First-principles data

| crystal | space group | system | functional | result |
|---|---|---|---|---|
| Sc4CuSeS2 | P2/m | - | MACE-MPA-0 (machine-learned potential) | lowest optical phonon frequency at Γ (imaginary shown as negative) 78.81 cm^-1 |
| La2FeNiO6 | R-3 | - | PET-OMat-S (machine-learned potential) | lowest optical phonon frequency at Γ (imaginary shown as negative) 53.05 cm^-1 |
| cesium monouranate | I4/mmm | +2.25% equibiaxial strain in (001), other strain components zero | GGA-PBEsol | lowest optical phonon frequency at Γ (imaginary shown as negative) 60.75 cm^-1; orientationally averaged electronic relative permittivity εr,∞ 4.039; mean long-wavelength refractive index 2.010; birefringence Δn (ne − no) -0.260 |
| ScGaInYN4 | Pm | - | GGA-PBEsol | lowest optical phonon frequency at Γ (imaginary shown as negative) 86.31 cm^-1; orientationally averaged electronic relative permittivity εr,∞ 6.771; mean long-wavelength refractive index 2.602 |
| Re2IrNi3Ga2 | P-4m2 | - | GGA-PBEsol | lowest optical phonon frequency at Γ (imaginary shown as negative) 88.70 cm^-1 |
| Pt2PbSn | Fdd2 | - | MACE-MPA-0 (machine-learned potential) | lowest optical phonon frequency at Γ (imaginary shown as negative) 39.69 cm^-1 |
| Pb4SnS2Se3 | R-3m | - | PET-OMat-S (machine-learned potential) | lowest optical phonon frequency at Γ (imaginary shown as negative) 20.57 cm^-1 |
| Cu6InSn | P-6m2 | - | PET-OMAD-S (machine-learned potential) | lowest optical phonon frequency at Γ (imaginary shown as negative) 48.00 cm^-1 |